Computed values

Mn2Te3 [P63/mcm, No. 193], (10-11) facet, slab thickness = 6.1 Å | LDA | total magnetic moment per atom 1.3 μ_B/atom